DFT results

Q: What does transition-state theory on rev-vdW-DF2//r²SCAN+rVV10 give for the reaction O-H* + Mg(EtCp)2 → O-Mg(EtCp)* + EtCpH (first ligand exchange) on α-cristobalite SiO$_2$(101) at a hydroxyl coverage of 4.9 nm⁻² (one OH per silanol Si) (A$_{cell}$ = 1.63 nm²) (remark: r2SCAN+rVV10 missed its lab check on barriers; the products lie above the transition state)?
A: The base-10 log of the elementary-step rate constant, in s⁻¹, from the adsorbed initial state at 100 °C is 11.4, the base-10 log of the elementary-step rate constant, in s⁻¹, from the adsorbed initial state at 200 °C is 11.7, the base-10 log of the elementary-step rate constant, in s⁻¹, from the adsorbed initial state at 300 °C is 11.9 and the base-10 log of the elementary-step rate constant, in s⁻¹, from the adsorbed initial state at 400 °C is 12.0.